Cs2Ag3I7 (Pm, monoclinic) by HSE06 → calculated VBM–CBM gap 1.72 eV
Al2SbAs (R3m, rhombohedral) by HSE06 → calculated minimum vertical gap between the valence and conduction bands 1.13 eV, bandgap calculated with spin–orbit coupling (SOC) 0.91 eV
NaCoF3 (Pnma) by derived from harmonic phonons (r²SCAN+U, with PBEsol+U's Born charges) → harmonic volumetric heat capacity at 298 K (r2SCAN+U) 3.10 MJ/(m³·K)
Cd2B5O9I·H2O (P1, triclinic), gap: HSE06, wavelength: 532, thickness: 500 by PBEsol with independent particles and HSE06's gap, at 532 nm → refractive index at 532 nm (for photon energies below the direct gap) 1.91, optical birefringence at λ = 532 nm (provided ħω is below the direct bandgap) 0.056
Zn2P2S6 (C2/m, monoclinic) by r2SCAN → ρ 3.08 g/cm3, energy relative to competing phases 11 meV atom⁻¹, cohesive energy E_c 3.27 eV per atom; vs measured: density = 3.207 g/cm³ (monoclinic, calculated from X-ray cell)
MgAl3Te4I (P3m1, trigonal), carriers: electrons by HSE06 with spin-orbit coupling where it matters → electron band mass 0.42 m_0
MnPtI6 (R-3, rhombohedral) by r²SCAN+U → maximum on-site magnetic moment 4.59 μB, net magnetization 0.00 T, energetic preference for ferromagnetism over the lowest-lying alternative ordering -9 meV per magnetic atom
ZnSb2 (I4_122, tetragonal) by r²SCAN+rVV10 → enthalpy of formation 0.02 eV per atom
SnBr2 (Pnna) by r²SCAN+rVV10 → calculated Kane energy parameter of the lowest vertical band-to-band transition 0.08 eV
KLuZnSe3 (Cmcm, orthorhombic) by HSE06 → enthalpy of formation -1.55 eV per atom
hexagonal GaTe by r²SCAN+rVV10 → enthalpy of formation -0.41 eV per atom; vs measured: GaTe (C2/m): formation enthalpy = -0.40421 eV/atom (298 K, calorimetry)
Ba(ClO2)(IO3) (Cm, monoclinic), treated as non-magnetic by r2SCAN → atomic volume 19.5 Å^3/atom
LiBi2SbO6 (R3) by HSE06 → static dielectric constant ε_0 24.8
KBaAg (Cmcm, orthorhombic) by PBE → ρ 3.20 g/cm3, energy relative to competing phases 29 meV atom⁻¹, cohesive energy E_c 1.92 eV per atom, total DOS at the Fermi energy 0.72 per eV per atom
In2ZrCl6 (Fm-3m, cubic) by rev-vdW-DF2 → atomic volume 27.5 Å^3/atom
FeRhIr4 (Cmmm, orthorhombic) by r2SCAN → net magnetization 0.00 Bohr magnetons per atom